[PBEsol] Mg3Zn3S4Se2 (space group P3m1, no. 156), Al_Zn (site 2 of 3), 1/12 substitution (remark: doubtful: the moment doesn't fit the electron count, so bands are partly filled on this k-mesh): net spin magnetic moment per cell = 0.552 Bohr magnetons, maximum site-projected spin moment = 0.045 Bohr magnetons
[LDA] double perovskite Ba2InSbO6: calculated largest energy gap near the Fermi level = 0.511 eV, calculated energy separation between the highest filled and lowest empty states = 0.511 eV
[rVV10] Hf3V2Se9Te (space group P3m1), neutral Te-on-V antisite (next to 3 Se and 3 Te), 45-atom cell: average displacement of first-nearest-neighbor atoms away from the defect site = 0.242 angstrom, largest displacement of a host atom = 0.312 angstrom
[r²SCAN+D3(BJ)] In7GaSe5S3 (space group P3m1): ΔE_f = -0.7 eV per atom
[PET-OMat-S (machine-learned potential)] Hf2Sn2S7Se (space group P3m1, no. 156), In_Sn (next to 6 S), 1/6 substitution (remark: doubtful: it includes the strain energy of another functional's geometry): substitutional energy = 0.6 eV
[HSE06] Sc4Ag2InAl (space group R-3m, no. 166): DOS within ~0.4 eV of E_F = 0.495 states/eV per atom
[PBEsol+DMFT] Ruddlesden-Popper distrontium titanate, Ru_Ti, 1/5 substitution: largest long-lived d-shell local moment in the paramagnetic state = 1.651 Bohr magnetons, highest instantaneous on-site magnetic moment of the d electrons = 2.028 Bohr magnetons
[PBEsol] WRuO4 (100) surface (space group Cmmm, no. 65), film 13.5 angstroms in thickness: surface formation energy = 1.4 J/m²
[r2SCAN] MgNi3 (space group P63/mmc): magnetic moment per atom = 0.4 μ_B/atom
[MS0] CsCrTe2 (11-20) surface (space group R-3m, no. 166), film 8.3 angstroms in thickness: magnetic moment per atom = 0.8 μ_B/atom
[SG4] Mg2Ru2Sn (space group P4/mbm, no. 127) (remark: doubtful: it includes the strain energy of another functional's geometry): ΔE_f = 0.0 eV per atom
[PBEsol] MgSc3In2, (110) film, about 8 Å thick, with Tl for the outermost In: nearest-neighbor distance averaged over all atoms = 2.997 angstrom, thickness d from the bottommost to the topmost atom = 5.503 angstrom, shortest interatomic distance between a substituted site and the remainder of the film = 2.982 angstrom
[r2SCAN] BaV3O8 (space group P2_1/m, no. 11), Sr_Ba, 1/4 substitution: lattice parameter a = 7.400 angstrom, b lattice parameter = 5.528 angstrom, unit-cell edge length c = 8.181 angstrom, ⟨d_NN⟩ (dopant site, 12-fold coordination) = 2.961 angstrom, per-atom volume change ΔV/V_0 = -1.092 %
[PBEsol] CdHg3SeS3 (space group R3m): excess enthalpy over a mechanical mixture of P-43m CdHg3Se4 and P-43m CdHg3S4 = 3.886 meV/atom
[r2SCAN] La2AsSb (space group P4/mmm, no. 123): ΔE_f = -1.6 eV per atom
[Stillinger-Weber (force field)] Cd3Hg2STe4 (space group P1): average volume per atom = 32 A^3/atom
[WC] CsKPdH2 (110) surface (space group I4mm, no. 107), film 12.0 angstroms in thickness (remark: doubtful: it includes the strain energy of another functional's geometry): surface formation energy = 0.2 J/m²
[r2SCAN] MgRh5Zn4 (110) surface (space group P4/mmm, no. 123), film 6.4 angstroms in thickness: nearest-neighbor distance averaged over all atoms = 2.556 angstrom, film thickness t from the outermost nuclear positions = 4.547 angstrom, closest atom–atom distance = 2.486 angstrom
[PBEsol] Hf2GaC (space group Cmcm, no. 63): DOS within ~0.4 eV of E_F = 0.317 states/eV per atom
[PBEsol] Ga2Al2N3P (space group R3m, no. 160), Ge_Al (3-fold site), 1/8 substitution: DOS within ~0.4 eV of E_F = 0.161 states/eV per atom
[r²SCAN+D3(BJ)] Sn3S4Se2 (space group R3, no. 146), free-standing 2D crystal, 2-layer-thick film (remark: doubtful): CBM depth below vacuum = 5.0 eV
[PBEsol] NiCuZnAl (110) surface (space group F-43m, no. 216), film 6.1 angstroms in thickness: surface formation energy = 1.6 J/m²
[r2SCAN] Sr2PtCd3Al4 (space group P-4m2, no. 115) (remark: doubtful): DOS within ~0.4 eV of E_F = 0.402 states/eV per atom
[HSE06] Sc2GaAl5N8 (space group Cm, no. 8), Ga_i (q = 0), pure-element reservoirs, 32-atom supercell (remark: doubtful: it includes the strain energy of another functional's geometry): formation energy E_f = 8.4 eV
[HISS] Cd3SnSe4 (100) surface (space group I-42m, no. 121), film 6.2 angstroms in thickness: calculated E_gap = 1.9 eV
[rVV10] BiTeSe4 (space group P2/m), sheet, 4 layers: electron work function = 5.8 eV
[r2SCAN] BeHg3S4 (space group P1, no. 1), In_Hg (site 3 of 3), 1/12 substitution: calculated largest energy gap near the Fermi level = 0.617 eV, calculated energy separation between the highest filled and lowest empty states = 0.000 eV
[HSE06] MoRu2Co (space group P-6m2), (11-20) surface, 5.4 Å film: DOS within ~0.2 eV of E_F = 0.395 states/eV per atom, spin polarization ratio near the Fermi energy = -55.04 %, maximum site-projected spin moment = 2.279 Bohr magnetons
[HSE06] Mg3RuZn8 (space group P3m1, no. 156), V_Zn (q = 0) (site 1 of 4), pure-element reservoirs, 36-atom supercell (remark: doubtful: it includes the strain energy of another functional's geometry): formation energy E_f = 0.7 eV
[HLE16] Fe2Ge8As3P5 (space group P1): onset of the high-absorption region (α ≥ 10/μm) = 1.405 eV, reflectivity at 589 nm = 49.08 %, n(589 nm) = 5.115, n(193 nm) = 1.296, extinction coefficient k at 193 nm = 2.819
[optB88-vdW] RhZnBi4 (space group P4/mmm): average volume per atom = 29 A^3/atom
[LDA] Sr2ScAu4Ga3 (space group P-4m2, no. 115), Au_Ga (q = 0) (5-fold site), supercell of 30 atoms: DOS within ~0.4 eV of E_F = 0.545 states/eV per atom